First-principles data

ordered CsPbBr1.5I1.5 (Cmmm) by PBEsol => effective mass of electrons 0.16 m0
ordered WS1.75Se0.25 (P3m1), uniaxially strained by -2% along [11-20] by rev-vdW-DF2 (remark: doubtful) => effective mass of electrons 0.56 m0
CaB2SnO6 (R-3) by AM05 => effective mass of electrons 0.75 m0
Al3ScLa2O9 (Cmmm), using the La2YAl3O9 cell parameters by PBE (remark: doubtful: the result may have an error that comes from the set-up or the analysis) => effective mass of electrons 0.93 m0
Zn4HfSnO8 (P2/m) by r²SCAN => effective mass of electrons 0.28 m0
NbGaC2 (P63mc), +3% biaxial (11-20) strain at constant perpendicular cell length by WC (remark: doubtful: the gap is so narrow that the bands may be inverted) => effective mass of electrons 0.35 m0
ordered W0.25Mo0.75SSe (P3m1), applied [11-20]–[1-100] shear of +3.6% by rev-vdW-DF2 (remark: doubtful: the gap is so narrow that the bands may be inverted) => effective mass of electrons 0.64 m0
GeSi7 (Amm2) by LDA (remark: doubtful) => effective mass of electrons 0.32 m0
ordered Ge0.5Si0.5O2 (I41md), uniaxially strained by -0.5% along [110] by PBEsol => effective mass of electrons 0.34 m0
ordered CsGeCl1.5Br1.5 (Cm), +1.2% (001) biaxial strain by PBEsol => effective mass of electrons 0.10 m0
ordered In0.5Ga0.5S0.5Se0.5 (R3m), under uniaxial strain of +3% in the [11-20] direction, other dimensions fixed by r²SCAN+rVV10 => effective mass of electrons 0.14 m0
Hf2GeSiO8 (I-4), -3% uniaxial strain along [100] by PBEsol (remark: doubtful: the k-points may have missed a band edge, or a crossing of bands) => effective mass of electrons 1.14 m0
ordered W0.75Mo0.25S2 (Pmm2) by GFN1-xTB (tight binding) => effective mass of electrons 0.82 m0
cubic BaTiO3 (Pm-3m) by LDA => effective mass of electrons 0.55 m0; vs experiment: BaTiO3 (P4mm): electron mass 6.5 m_e (n-type)
AlBN2 (P-3m1), at 4.5 gigapascals by PBE+D3(BJ) => effective mass of electrons 0.58 m0
GeSi2N4 (Pm), -1.2% (100) biaxial strain by GFN1-xTB (tight binding) => effective mass of electrons 1.23 m0